crystal  case  method  remark  vibrational frequency in the harmonic approximation [cm-1]
α-cristobalite SiO2(101) with 4.9 single silanols per nm²  band of the Si-O stretch of OH bonded to Hf and Si (one mode per cell) at the reacting site after the step O-HfCl3* + H2Se → O-HfCl2(SeH)* + HCl (earlier: HfCl4 binds at O-H and loses Cl as HCl), 1.6 nm² cell  rev-vdW-DF2  such values missed their lab check in r2SCAN+rVV10; the product may have lower forms  792